When Be2ZnP2 (100) (P-4m2) is calculated with r2SCAN meta-GGA, the surface energy σ is 0.60 J/m^2.
When DyCrTeO6 (P-31c) is calculated with r2SCAN+U (remark: 4f moments left out), the max. atomic moment is 2.43 Bohr magnetons, the volume magnetization μ0M is 0.00 T and the magnetic energy difference ΔE = E_other − EFM (lowest-energy other order) is -5 meV per magnetic atom.
We ran r2SCAN+rVV10 on AuSbS3 (P-1) and found that its magnetization M is 0.00 μB/atom.
We ran r2SCAN+U on ZnCoO2 (P-4m2) and found that its mass density is 5.47 g/cm^3 and its energy relative to competing phases is 11 meV atom⁻¹.
When Ba4Sr2Sn3Tc3O18 (P4/mbm) is calculated with HSE06 hybrid DFT, the V/N is 13.2 Å³/atom.
When LuAu2CrS4 (C2/c) is calculated with r2SCAN meta-GGA, the mass density is 7.04 g/cm^3 and the cohesive energy is 4.37 eV atom⁻¹.
When TbTiTaN4 (Pbca) is calculated with r2SCAN meta-GGA (remark: 4f moments left out), the magnetization M is 0.00 μB/atom.
We ran r2SCAN+U on Ca3ZnCoO6 (Cmcm) and found that its max. atomic moment is 2.19 Bohr magnetons, its volume magnetization μ0M is 0.00 T and its magnetic energy difference ΔE = E_other − EFM (lowest-energy other order) is -9 meV per magnetic atom.